Calculated properties

crystal & space group & method & result & experiment \\
\hline
wurtzite CdSe & P6_3mc & HSE06 & calculated density 5.477 g/cm3; mean distance to the closest neighbouring atom 2.660 Å; a-axis lattice constant 4.348 Å; c 7.088 Å; average of the 4 shortest interatomic distances from the Se site 2.661 Å & density = 5.74 g/cm³ (300 K), a = 4.299, c = 7.011 Å (wurtzite) \\
monoclinic AgIrCuAl3 & P2/m & PBEsol & calculated density 7.340 g/cm3; mean distance to the closest neighbouring atom 2.525 Å; a-axis lattice constant 5.065 Å; lattice parameter b 4.203 Å; c 5.317 Å; interaxial angle β in the conventional cell 117.3 degrees & - \\